First-principles data

rev-vdW-DF2 run on reaction Cu(Cp)* + O* → Cu* + cyclo[CH(O)CHCHCHCH]* on Cu(111) (remark: the saddle is only one stage's, and another may be higher; DFT didn't follow the whole path) finished: Cu–C distance in the transition state, breaking bond = 3.12 angstrom, transition-state C–O distance for the bond being formed = 1.44 angstrom, modulus of the imaginary harmonic frequency of the transition structure on a rigid slab = 43 cm⁻¹, q_ads(TS), net Bader charge = -0.57 e, ZPE correction to the forward barrier = 0.01 eV